First-principles data

r2SCAN+U run on LaGd15Cu16O48 in R32 finished: density = 8.14 g/cm³, energy above competing phases = 83 meV/atom
r2SCAN meta-GGA run on zinc-blende indium antimonide, (1 1 0) surface finished: ionization energy = 4.73 eV; vs measured: ionisation energy 4.77 eV (single crystal, (110) face, photoelectric threshold)
r2SCAN+rVV10 run on Au3TaTe4 in P-43m, No. 215 finished: density = 8.85 g/cm³, energy above competing phases = 4 meV/atom, cohesive energy = 3.87 eV/atom
HSE06+D3 run on Sn4GeTe4Se in R3m, No. 160 finished: volume = 28.9 Å³ per atom
the study of a defect (r2SCAN+rVV10, against HSE06's band edges) run on stibioclaudetite (SbAsO3) in P21/c, Ge on Sb's site finished: defect's formation energy in mid-gap, under the growth that favours it = 1.60 eV
r2SCAN (on a learned potential's structures, which DFT didn't relax again where its forces were small, with any size correction from that potential's own relaxations) run on calcite-type indium borate finished: migration barrier for interstitial Cu along the easiest path = 0.254 eV
r2SCAN meta-GGA run on YNi2Ge2 in I4/mmm finished: magnetic moment = 0.00 μB per atom
the study of a defect (r2SCAN+rVV10, against HSE06's band edges, with one trapped carrier's self-interaction removed) run on AgMg2GaTe4 in I-42m, P on Te's site finished: defect's formation energy in mid-gap, under the growth that favours it = 0.99 eV